First-principles data

Al1 In1 P1 Sb1 (#115) / PBE0 / theoretical bandgap energy 1.58 eV
ordered Mg0.25Zn0.75Ni (#123), using the MgPd4Zn3 cell parameters / r2SCAN / stiffness matrix element C33 72.65 GPa / stiffness matrix element C44 54.76 GPa / isotropic Poisson ratio (VRH) 0.226 / longitudinal sound velocity vl (polycrystalline) 3.958 km s⁻¹ / aggregate shear-wave velocity VS 2.356 km s⁻¹ / Debye temperature from elastic constants 320.0 K
Pd1 Si2 Zr2 (#71), uniaxially strained by +1% along [010] / PBEsol / near-Fermi-level density of states (DOS, window half-width ≈ 0.2 eV) 0.624 states/eV per atom / E_strain 1.036 meV/atom / stress along the uniaxial loading direction (positive for tension) 2.073 GPa
Fe3CoPdMn (P3m1), at 5 GPa / r2SCAN / near-Fermi-level density of states (DOS, window half-width ≈ 0.2 eV) 0.601 states/eV per atom / spin polarization near the Fermi level -58.29 % / highest spin magnetic moment among all atomic sites 3.620 Bohr magnetons
Ag1 Au3 Sn3 (#8), biaxially strained by -1% in the (100) plane / r2SCAN / distance from tin to the furthest atom in its first coordination sphere 3.174 Å / strain along the (100) plane normal 1.366 %
Ta2WVS8 (P3m1) / OFR2 (remark: doubtful) / near-Fermi-level density of states (DOS, window half-width ≈ 0.4 eV) 0.398 states/eV per atom / spin polarization near the Fermi level -14.98 %
Hf3ZrAs4O2 (Amm2) / PBEsol / formation enthalpy -1.38 eV per atom
Ca4 In3 Mg1 (#166) / PBEsol / formation enthalpy -0.43 eV per atom